Simulation summary

1. pristine RuAl(110), ordered monolayer of the amine C8H19N (R-NH2 → RNH2*, R = octyl), 5.32 molecules per nm², 2 per cell: optB88-vdW on rev-vdW-DF2 geometries (remark: not checked against measurements; r2SCAN+rVV10's magnetism here may be an artefact; noisy by about 0.05 eV) bare-substrate work function 4.91 eV
2. bare (111)-oriented iridium surface, ordered monolayer of the alkyne C8H6 (R-C≡CH → RCC* + ½ H2, R = phenyl), 3.93 molecules per nm², 2 per cell: rev-vdW-DF2 (remark: not checked against measurements) bare-substrate work function 5.79 eV